Simulation summary

1. SrTiO<sub>3</sub>-based perovskite alloy with 4 Ba on the Sr sublattice and 4 Zr on the Ti sublattice per 8 formula units, a single unstressed quasi-random cell: DFT-LDA (remark: not checked against measurements) formation energy relative to 0.5 perovskite SrTiO<sub>3</sub> + 0.5 perovskite BaZrO<sub>3</sub> 161.6 meV per formula unit